First-principles data

According to r2SCAN+rVV10 on rev-vdW-DF2 geometries, an ordered monolayer of the phosphonic acid C12H24F3O3P (R-PO(OH)2 → RPO3H* + ½ H2, R = 12,12,12-trifluorododecyl) on clean W(110) (remark: this kind of calculation missed its lab check) has a surface coverage that minimizes the energy per molecule (out of 3.54, 4.04 and 4.72) of 4.72 molecules/nm². At the r2SCAN+rVV10 on rev-vdW-DF2 geometries level, an ordered monolayer of the alkyne C20H38 (R-C≡CH → RCC* + ½ H2, R = octadecyl) on clean Au(111) (remark: this kind of calculation missed its lab check; without the herringbone reconstruction) shows a surface coverage that minimizes the energy per molecule (out of 3.92, 4.58 and 5.49) of 3.92 molecules/nm². At the BEEF-vdW on rev-vdW-DF2 geometries level, an ordered monolayer of the phosphonic acid C8H19O3P (R-PO(OH)2 → RPO3* + H2, R = octyl) on bare Mo(110) (remark: this kind of calculation missed its lab check) shows a surface coverage that minimizes the energy per molecule (out of 3.58, 4.09 and 4.77) of 3.58 molecules/nm². At the BEEF-vdW on rev-vdW-DF2 geometries level, an ordered monolayer of the phosphonic acid C8H19O3P (R-PO(OH)2 → RPO3* + H2, R = octyl) on clean Co(0001) (remark: this kind of calculation missed its lab check) shows a surface coverage that minimizes the energy per molecule (out of 3.17, 3.81 and 4.76) of 4.76 molecules/nm². According to r2SCAN+rVV10 on rev-vdW-DF2 geometries, an ordered monolayer of the amine C12H27N (R-NH2 → RNH2*, R = dodecyl) on bare monoclinic HfO2(001) (remark: this kind of calculation missed its lab check; at one density or more, includes a rearrangement of the surface) has a surface density that minimises the energy per molecule, of the two values 2.53 and 3.79 of 2.53 molecules/nm². At the BEEF-vdW on rev-vdW-DF2 geometries level, an ordered monolayer of the thiol C4H10S (R-SH → RS* + ½ H2, R = butyl) on bare Ir(111) (remark: this kind of calculation missed its lab check) shows a surface coverage that minimizes the energy per molecule (out of 3.93, 4.49 and 5.24) of 3.93 molecules/nm². At the r2SCAN+rVV10 on rev-vdW-DF2 geometries level, an ordered monolayer of the sulfonic acid C12H26O3S (R-SO3H → RSO3* + H*, R = dodecyl, H* on a surface anion) on bare monoclinic ZrO2(-111) (remark: this kind of calculation missed its lab check) shows a surface density that minimises the energy per molecule, of the two values 2.25 and 4.51 of 2.25 molecules/nm². According to BEEF-vdW on rev-vdW-DF2 geometries, an ordered monolayer of the carboxylic acid C11H5F17O2 (R-COOH → RCOO* + ½ H2, R = 1H,1H,2H,2H-perfluorodecyl) on clean TiN(100) surface (remark: this kind of calculation missed its lab check) has a surface coverage that minimizes the energy per molecule (out of 2.8, 3.2 and 3.74) of 3.20 molecules/nm². At the BEEF-vdW on rev-vdW-DF2 geometries level, an ordered monolayer of the phosphonic acid C12H11O3P (R-PO(OH)2 → RPO3H* + H*, R = biphenyl-4-yl, H* on a surface anion) on bare m-WO3(001) surface (remark: this kind of calculation missed its lab check; at one density or more, protons moved, so the layer isn't quite the equation's product) shows a surface density that minimises the energy per molecule, of the two values 1.84 and 3.69 of 1.84 molecules/nm². According to BEEF-vdW on rev-vdW-DF2 geometries, an ordered monolayer of the aminosilane C16H21NSi (O-H* + R-SiMe2(NMe2) → O-SiMe2R* + HNMe2, R = biphenyl-4-yl) on surface-hydroxylated alpha-Al2O3(0001) with bridged OH groups at an areal density of 15.3 nm⁻² (remark: this kind of calculation missed its lab check; at one density or more, includes a rearrangement of the surface) has a surface coverage that minimizes the energy per molecule (out of 2.04, 2.56 and 3.41) of 2.04 molecules/nm². At the r2SCAN+rVV10 on rev-vdW-DF2 geometries level, an ordered monolayer of the thiol C10H5F17S (R-SH → RS* + ½ H2, R = 1H,1H,2H,2H-perfluorodecyl) on bare Ag(111) (remark: this kind of calculation missed its lab check; without the metal adatoms that real thiolates bind) shows a surface coverage that minimizes the energy per molecule (out of 2.32, 2.78 and 3.47) of 2.78 molecules/nm². At the BEEF-vdW on rev-vdW-DF2 geometries level, an ordered monolayer of the amine C6H7N (R-NH2 → RNH2*, R = phenyl) on clean Ru(0001) (remark: this kind of calculation missed its lab check; at one density or more, not every molecule is bonded to the surface) shows a surface coverage that minimizes the energy per molecule (out of 3.17, 3.97 and 4.54) of 3.17 molecules/nm². According to BEEF-vdW on rev-vdW-DF2 geometries, an ordered monolayer of the silanetriol C11H26O3Si (O-H* + R-Si(OH)3 → O-Si(OH)2R* + H2O, R = undecyl) on β-Si3N4(0001) surface bearing 6.0 OH and 6.0 NH per square nanometer (remark: this kind of calculation missed its lab check; the silanes aren't cross-linked) has a surface density that minimises the energy per molecule, of the two values 2 and 4 of 2.00 molecules/nm². At the optB88-vdW on rev-vdW-DF2 geometries level, an ordered monolayer of the carboxylic acid C12H24O2 (R-COOH → RCOO* + H*, R = undecyl, H* on a surface anion) on clean (101) facet of anatase-phase TiO2 (remark: this kind of calculation missed its lab check) shows a surface coverage that minimizes the energy per molecule (out of 2.58, 3.45 and 5.17) of 5.17 molecules/nm². According to r2SCAN+rVV10 on rev-vdW-DF2 geometries, an ordered monolayer of the thiol C11H24S (R-SH → RS* + H*, R = undecyl, H* on a surface anion) on clean Cu2O(111) surface (remark: this kind of calculation missed its lab check; a non-stoichiometric surface may be more stable; at one density or more, the molecules pull a cation off the surface, and may etch it; at one density or more, includes a rearrangement of the surface) has a surface density that minimises the energy per molecule, of the two values 3.23 and 4.84 of 3.23 molecules/nm². At the rev-vdW-DF2 level, an ordered monolayer of the phosphonic acid C8H19O3P (R-PO(OH)2 → RPO3H* + ½ H2, R = octyl) on clean Ta(110) (remark: this kind of calculation missed its lab check) shows a surface coverage that minimizes the energy per molecule (out of 3.72, 4.35 and 5.21) of 4.35 molecules/nm². According to rev-vdW-DF2, an ordered monolayer of the thiol C12H10S (R-SH → RS* + ½ H2, R = biphenyl-4-yl) on clean Cu(100) (remark: this kind of calculation missed its lab check; without the metal adatoms that real thiolates bind) has a surface coverage that minimizes the energy per molecule (out of 3.94, 4.51 and 5.26) of 3.94 molecules/nm². According to optB88-vdW on rev-vdW-DF2 geometries, an ordered monolayer of the alkene C12H7F17 (Si-H* + R-CH=CH2 → Si-CH2CH2R*, R = 1H,1H,2H,2H-perfluorodecyl) on H–Si(111) (one H on each surface Si) (remark: this kind of calculation missed its lab check) has a surface coverage that minimizes the energy per molecule (out of 2.23, 2.61 and 3.13) of 3.13 molecules/nm². According to optB88-vdW on rev-vdW-DF2 geometries, an ordered monolayer of the phosphonic acid C4H11O3P (R-PO(OH)2 → RPO3H* + H*, R = butyl, H* on a surface anion) on bare wurtzite ZnO(10-10) (remark: this kind of calculation missed its lab check; at one density or more, a proton has passed between the heads, so the equation gives their average form; at one density or more, protons moved, so the layer isn't quite the equation's product) has a surface coverage that minimizes the energy per molecule (out of 2.39, 2.98 and 3.98) of 2.39 molecules/nm².